Computed values

We ran r²SCAN with HSE06 band edges on an iridium atom occupying a hafnium lattice site in o-hafnium(IV) oxide (space group No. 29) and found that its 0–0 transition energy for electron capture starting from charge state 0 is 3.46 eV, its lattice reorganization energy λ (e⁻ capture, initial q = 0) is 0.90 eV, its average phonon energy ⟨ħω⟩ for electron trapping at a defect of charge 0 is 66 meV, its lower limit on the Huang–Rhys factor for electron capture by a center of charge 0 is 13.8, its classical NMP barrier (e⁻ capture, initial charge state 0) is 1.81 eV and its PL band width W(300 K) for electron capture by the 0 state is 0.62 eV.

When a lithium atom occupying a magnesium lattice site in rock-salt magnesium monoxide is calculated with r²SCAN with HSE06 band edges + a polaron self-interaction correction (remark: this method missed its lab check on levels), the 0–0 transition energy for electron capture starting from charge state 0 is 5.32 eV, the lattice reorganization energy λ (e⁻ capture, initial q = 0) is 1.14 eV, the average phonon energy ⟨ħω⟩ for electron trapping at a defect of charge 0 is 70 meV, the lower limit on the Huang–Rhys factor for electron capture by a center of charge 0 is 16.3, the classical NMP barrier (e⁻ capture, initial charge state 0) is 3.83 eV and the PL band width W(300 K) for electron capture by the 0 state is 0.71 eV.

We ran DD-RSH-CAM on a carbon atom occupying an aluminum lattice site in wurtzite aluminium nitride (space group No. 186) (remark: a charge may not be stable; this method missed its lab check on levels) and found that its zero-phonon line (ZPL) for hole capture at q = 0 is 4.48 eV, its dFC (hole capture, initial charge state 0) is 1.34 eV, its average vibrational quantum for hole capture by a center of charge 0 is 82 meV, its Huang–Rhys factor (lower bound) for hole capture in the 0 charge state is 16.3, its classical NMP hole-capture barrier (initial charge state 0) is 1.83 eV and its vertical emission energy for radiative hole capture by the 0 state is 3.14 eV.

We ran r²SCAN+rVV10 with HSE06 band edges on an iridium atom occupying a germanium lattice site in alpha-germanium(II) telluride (remark: this method missed its lab check on levels) and found that its 0–0 transition energy for electron capture starting from charge state -2 is 0.49 eV and its lattice reorganization energy λ (e⁻ capture, initial q = -2) is 0.29 eV.

When Sn on As's site in In3AlAs4 (space group P-43m) (an ordered alloy) is calculated with DD-RSH-CAM (remark: this method missed its lab check on levels), the 0–0 transition energy for electron capture starting from charge state 0 is 0.59 eV, the lattice reorganization energy λ (e⁻ capture, initial q = 0) is 0.20 eV, the average phonon energy ⟨ħω⟩ for electron trapping at a defect of charge 0 is 21 meV, the lower limit on the Huang–Rhys factor for electron capture by a center of charge 0 is 9.6, the classical NMP barrier (e⁻ capture, initial charge state 0) is 0.19 eV and the emission peak energy for radiative electron capture in charge state 0 is 0.39 eV.

We ran r²SCAN with HSE06 band edges on W on Si's site in 3C-SiC (space group F-43m) and found that its zero-phonon line (ZPL) for hole capture at q = +1 is 1.28 eV, its dFC (hole capture, initial charge state +1) is 0.27 eV, its average vibrational quantum for hole capture by a center of charge +1 is 93 meV, its Huang–Rhys factor (lower bound) for hole capture in the +1 charge state is 2.8, its classical NMP hole-capture barrier (initial charge state +1) is 0.97 eV and its spectral width of the emission at T = 300 K (h⁺ capture, initial q = +1) is 0.38 eV.

When Zn on W's site in 2H-WSe2 (space group P63/mmc) is calculated with hybrid DFT (HSE06), the zero-phonon line (ZPL) for hole capture at q = -2 is 1.15 eV, the dFC (hole capture, initial charge state -2) is 0.04 eV, the vertical emission energy for radiative hole capture by the -2 state is 1.12 eV and the spectral width of the emission at T = 300 K (h⁺ capture, initial q = -2) is 0.10 eV.

When a boron atom occupying an oxygen lattice site in monoclinic zirconium(IV) oxide (space group No. 14) (4e site, 3 Zr + 1 O neighbors, mean distance 2.21 Å) is calculated with r²SCAN with HSE06 band edges, the zero-phonon line (ZPL) for hole capture at q = +3 is 3.01 eV, the dFC (hole capture, initial charge state +3) is 1.78 eV and the spectral width of the emission at T = 300 K (h⁺ capture, initial q = +3) is 0.86 eV.

When a barium atom occupying an indium lattice site in IGZO (space group No. 160) is calculated with r²SCAN with HSE06 band edges (remark: this method missed its lab check on levels), the 0–0 transition energy for electron capture starting from charge state 0 is 2.28 eV, the lattice reorganization energy λ (e⁻ capture, initial q = 0) is 0.76 eV, the average phonon energy ⟨ħω⟩ for electron trapping at a defect of charge 0 is 43 meV, the lower limit on the Huang–Rhys factor for electron capture by a center of charge 0 is 17.6, the classical NMP barrier (e⁻ capture, initial charge state 0) is 0.77 eV and the PL band width W(300 K) for electron capture by the 0 state is 0.51 eV.

We ran hybrid DFT (HSE06) on a copper atom occupying a cadmium lattice site in zinc-blende cadmium(II) telluride (space group No. 216) (remark: this method missed its lab check on levels) and found that its 0–0 transition energy for electron capture starting from charge state 0 is 1.33 eV, its lattice reorganization energy λ (e⁻ capture, initial q = 0) is 0.13 eV, its emission peak energy for radiative electron capture in charge state 0 is 1.20 eV and its PL band width W(300 K) for electron capture by the 0 state is 0.19 eV.

We ran DD-RSH-CAM on a ruthenium atom occupying an indium lattice site in zinc-blende indium monophosphide and found that its zero-phonon line (ZPL) for hole capture at q = 0 is 0.84 eV, its dFC (hole capture, initial charge state 0) is 0.23 eV, its average vibrational quantum for hole capture by a center of charge 0 is 29 meV, its Huang–Rhys factor (lower bound) for hole capture in the 0 charge state is 7.7, its classical NMP hole-capture barrier (initial charge state 0) is 0.42 eV and its vertical emission energy for radiative hole capture by the 0 state is 0.62 eV.

We ran hybrid DFT (HSE06) on a zinc atom occupying an indium lattice site in ordered In0.125Al0.875N (space group No. 8) (ordered alloy) (remark: a charge may not be stable; a lower state may be missing; not checked against measurements) and found that its 0–0 transition energy for electron capture starting from charge state 0 is 3.70 eV, its lattice reorganization energy λ (e⁻ capture, initial q = 0) is 0.61 eV, its average phonon energy ⟨ħω⟩ for electron trapping at a defect of charge 0 is 73 meV, its lower limit on the Huang–Rhys factor for electron capture by a center of charge 0 is 8.4, its classical NMP barrier (e⁻ capture, initial charge state 0) is 3.87 eV and its emission peak energy for radiative electron capture in charge state 0 is 3.08 eV.

We ran hybrid DFT (HSE06) on a nitrogen atom occupying an oxygen lattice site in α-aluminum(III) oxide (space group No. 167) (remark: not checked against measurements) and found that its 0–0 transition energy for electron capture starting from charge state 0 is 5.18 eV, its lattice reorganization energy λ (e⁻ capture, initial q = 0) is 1.61 eV, its average phonon energy ⟨ħω⟩ for electron trapping at a defect of charge 0 is 82 meV, its lower limit on the Huang–Rhys factor for electron capture by a center of charge 0 is 19.7, its classical NMP barrier (e⁻ capture, initial charge state 0) is 1.98 eV and its emission peak energy for radiative electron capture in charge state 0 is 3.57 eV.

We ran hybrid DFT (HSE06) on a ruthenium atom occupying a molybdenum lattice site in 2H-molybdenum(IV) telluride and found that its 0–0 transition energy for electron capture starting from charge state +1 is 0.80 eV, its lattice reorganization energy λ (e⁻ capture, initial q = +1) is 0.10 eV, its average phonon energy ⟨ħω⟩ for electron trapping at a defect of charge +1 is 20 meV, its lower limit on the Huang–Rhys factor for electron capture by a center of charge +1 is 5.2, its classical NMP barrier (e⁻ capture, initial charge state +1) is 1.17 eV and its emission peak energy for radiative electron capture in charge state +1 is 0.70 eV.

When an indium atom occupying a tungsten lattice site in 2H-tungsten(IV) sulfide (space group No. 194) is calculated with DD-RSH-CAM (remark: this method missed its lab check on levels), the 0–0 transition energy for electron capture starting from charge state 0 is 1.20 eV, the lattice reorganization energy λ (e⁻ capture, initial q = 0) is 0.06 eV, the emission peak energy for radiative electron capture in charge state 0 is 1.14 eV and the PL band width W(300 K) for electron capture by the 0 state is 0.13 eV.

We ran DD-RSH-CAM on a copper atom occupying a cadmium lattice site in wurtzite cadmium monosulfide (remark: a charge may not be stable; a lower state may be missing; this method missed its lab check on levels) and found that its 0–0 transition energy for electron capture starting from charge state 0 is 0.51 eV, its lattice reorganization energy λ (e⁻ capture, initial q = 0) is 0.29 eV, its average phonon energy ⟨ħω⟩ for electron trapping at a defect of charge 0 is 28 meV, its lower limit on the Huang–Rhys factor for electron capture by a center of charge 0 is 10.4 and its classical NMP barrier (e⁻ capture, initial charge state 0) is 0.05 eV.

We ran r²SCAN with HSE06 band edges on a copper interstitial in ordered PbZr0.5Ti0.5O3 (space group No. 160) (remark: a lower state may be missing) and found that its 0–0 transition energy for electron capture starting from charge state +2 is 2.01 eV, its lattice reorganization energy λ (e⁻ capture, initial q = +2) is 1.06 eV, its average phonon energy ⟨ħω⟩ for electron trapping at a defect of charge +2 is 54 meV, its classical NMP barrier (e⁻ capture, initial charge state +2) is 0.21 eV and its PL band width W(300 K) for electron capture by the +2 state is 0.64 eV.

We ran DD-RSH-CAM on a manganese atom occupying a silicon lattice site in zinc-blende Ge0.5Si0.5 (remark: may be too deep; this method missed its lab check on levels) and found that its 0–0 transition energy for electron capture starting from charge state 0 is 0.56 eV.

We ran DD-RSH-CAM on a chlorine atom occupying a nitrogen lattice site in zinc-blende boron nitride and found that its zero-phonon line (ZPL) for hole capture at q = +1 is 5.04 eV, its dFC (hole capture, initial charge state +1) is 1.03 eV, its average vibrational quantum for hole capture by a center of charge +1 is 108 meV, its Huang–Rhys factor (lower bound) for hole capture in the +1 charge state is 9.5, its classical NMP hole-capture barrier (initial charge state +1) is 3.92 eV and its vertical emission energy for radiative hole capture by the +1 state is 4.01 eV.

We ran DD-RSH-CAM on a gold interstitial in rutile tin(IV) oxide (remark: a lower state may be missing; this method missed its lab check on levels) and found that its zero-phonon line (ZPL) for hole capture at q = +2 is 2.23 eV, its dFC (hole capture, initial charge state +2) is 1.42 eV, its average vibrational quantum for hole capture by a center of charge +2 is 51 meV, its Huang–Rhys factor (lower bound) for hole capture in the +2 charge state is 27.8, its classical NMP hole-capture barrier (initial charge state +2) is 0.12 eV and its vertical emission energy for radiative hole capture by the +2 state is 0.81 eV.

When a manganese interstitial in α-trisilicon tetranitride is calculated with hybrid DFT (HSE06) (remark: a lower state may be missing; this method missed its lab check on levels), the zero-phonon line (ZPL) for hole capture at q = +1 is 3.38 eV, the dFC (hole capture, initial charge state +1) is 0.72 eV, the average vibrational quantum for hole capture by a center of charge +1 is 80 meV, the Huang–Rhys factor (lower bound) for hole capture in the +1 charge state is 9.1, the classical NMP hole-capture barrier (initial charge state +1) is 2.46 eV and the vertical emission energy for radiative hole capture by the +1 state is 2.66 eV.

When a tantalum atom occupying a gallium lattice site in ordered Ga0.125Al0.875N (space group No. 8) (ordered alloy) is calculated with DD-RSH-CAM, the zero-phonon line (ZPL) for hole capture at q = +1 is 3.82 eV, the dFC (hole capture, initial charge state +1) is 0.82 eV, the average vibrational quantum for hole capture by a center of charge +1 is 88 meV, the Huang–Rhys factor (lower bound) for hole capture in the +1 charge state is 9.3, the classical NMP hole-capture barrier (initial charge state +1) is 2.76 eV and the vertical emission energy for radiative hole capture by the +1 state is 3.00 eV.

When a sulfur atom occupying an oxygen lattice site in corundum-type gallium sesquioxide is calculated with hybrid DFT (HSE06) (remark: an unsure finite-size correction), the 0–0 transition energy for electron capture starting from charge state +6 is 3.24 eV, the lattice reorganization energy λ (e⁻ capture, initial q = +6) is 2.75 eV, the average phonon energy ⟨ħω⟩ for electron trapping at a defect of charge +6 is 13 meV, the lower limit on the Huang–Rhys factor for electron capture by a center of charge +6 is 203.7 and the classical NMP barrier (e⁻ capture, initial charge state +6) is 0.02 eV.

We ran hybrid DFT (HSE06) on a lithium interstitial in ordered Hf0.5Zr0.5O2 (space group No. 2) (ordered alloy) (remark: a lower state may be missing; the carriers may be the host's own; this method missed its lab check on levels) and found that its zero-phonon line (ZPL) for hole capture at q = 0 is 5.17 eV, its dFC (hole capture, initial charge state 0) is 0.91 eV, its vertical emission energy for radiative hole capture by the 0 state is 4.26 eV and its spectral width of the emission at T = 300 K (h⁺ capture, initial q = 0) is 0.62 eV.

We ran r²SCAN with HSE06 band edges on a silicon atom occupying an oxygen lattice site in tetragonal germanium(IV) oxide (remark: an unsure finite-size correction) and found that its zero-phonon line (ZPL) for hole capture at q = +2 is 2.19 eV, its dFC (hole capture, initial charge state +2) is 0.96 eV, its average vibrational quantum for hole capture by a center of charge +2 is 76 meV, its Huang–Rhys factor (lower bound) for hole capture in the +2 charge state is 12.6, its classical NMP hole-capture barrier (initial charge state +2) is 0.39 eV and its spectral width of the emission at T = 300 K (h⁺ capture, initial q = +2) is 0.67 eV.

We ran hybrid DFT (HSE06) on a copper interstitial in 2H-moly disulfide (remark: a lower state may be missing; this method missed its lab check on levels) and found that its zero-phonon line (ZPL) for hole capture at q = 0 is 1.25 eV, its dFC (hole capture, initial charge state 0) is 0.05 eV, its vertical emission energy for radiative hole capture by the 0 state is 1.20 eV and its spectral width of the emission at T = 300 K (h⁺ capture, initial q = 0) is 0.12 eV.

When Cr on Al's site in YAl3N4 (space group Cm) (an ordered alloy, on the 2a site with 4 N neighbours at a mean 1.95 Å) is calculated with hybrid DFT (HSE06) (remark: this method missed its lab check on levels), the 0–0 transition energy for electron capture starting from charge state +1 is 2.00 eV, the lattice reorganization energy λ (e⁻ capture, initial q = +1) is 0.90 eV, the average phonon energy ⟨ħω⟩ for electron trapping at a defect of charge +1 is 80 meV, the lower limit on the Huang–Rhys factor for electron capture by a center of charge +1 is 11.2, the classical NMP barrier (e⁻ capture, initial charge state +1) is 0.34 eV and the emission peak energy for radiative electron capture in charge state +1 is 1.10 eV.

When a tin atom occupying a dysprosium lattice site in dysprosium sesquioxide (space group No. 206) (lattice site of multiplicity 8 and Wyckoff letter a, bonded to 6 O, bond lengths averaging 2.28 Å) is calculated with r²SCAN with HSE06 band edges (remark: this method missed its lab check on levels), the zero-phonon line (ZPL) for hole capture at q = -1 is 3.58 eV, the dFC (hole capture, initial charge state -1) is 1.21 eV, the average vibrational quantum for hole capture by a center of charge -1 is 47 meV, the Huang–Rhys factor (lower bound) for hole capture in the -1 charge state is 25.6, the classical NMP hole-capture barrier (initial charge state -1) is 1.15 eV and the spectral width of the emission at T = 300 K (h⁺ capture, initial q = -1) is 0.66 eV.

We ran r²SCAN with HSE06 band edges on substitutional lanthanum in carbon (space group No. 227) (remark: not converged with the cell's size; this method missed its lab check on levels) and found that its zero-phonon line (ZPL) for hole capture at q = -1 is 2.91 eV, its dFC (hole capture, initial charge state -1) is 0.40 eV, its average vibrational quantum for hole capture by a center of charge -1 is 62 meV, its Huang–Rhys factor (lower bound) for hole capture in the -1 charge state is 6.5, its classical NMP hole-capture barrier (initial charge state -1) is 3.89 eV and its spectral width of the emission at T = 300 K (h⁺ capture, initial q = -1) is 0.41 eV.

We ran hybrid DFT (HSE06) on a chromium interstitial in macedonite (lead(II) titanate) (remark: a lower state may be missing; a less sure level; this method missed its lab check on levels) and found that its 0–0 transition energy for electron capture starting from charge state +3 is 2.32 eV, its lattice reorganization energy λ (e⁻ capture, initial q = +3) is 0.59 eV, its average phonon energy ⟨ħω⟩ for electron trapping at a defect of charge +3 is 62 meV, its lower limit on the Huang–Rhys factor for electron capture by a center of charge +3 is 9.6, its classical NMP barrier (e⁻ capture, initial charge state +3) is 1.26 eV and its emission peak energy for radiative electron capture in charge state +3 is 1.73 eV.

We ran DD-RSH-CAM on an arsenic atom occupying a germanium lattice site in cristobalite-like germanium(IV) selenide (space group No. 122) (remark: a charge may not be stable; this method missed its lab check on levels) and found that its zero-phonon line (ZPL) for hole capture at q = 0 is 1.45 eV, its dFC (hole capture, initial charge state 0) is 0.67 eV, its average vibrational quantum for hole capture by a center of charge 0 is 18 meV, its Huang–Rhys factor (lower bound) for hole capture in the 0 charge state is 36.9, its classical NMP hole-capture barrier (initial charge state 0) is 0.22 eV and its vertical emission energy for radiative hole capture by the 0 state is 0.78 eV.

We ran DD-RSH-CAM on a germanium atom occupying an aluminum lattice site in cubic aluminium antimonide (remark: this method missed its lab check on levels) and found that its zero-phonon line (ZPL) for hole capture at q = 0 is 1.23 eV, its dFC (hole capture, initial charge state 0) is 0.15 eV, its average vibrational quantum for hole capture by a center of charge 0 is 29 meV, its Huang–Rhys factor (lower bound) for hole capture in the 0 charge state is 5.2, its classical NMP hole-capture barrier (initial charge state 0) is 1.92 eV and its vertical emission energy for radiative hole capture by the 0 state is 1.08 eV.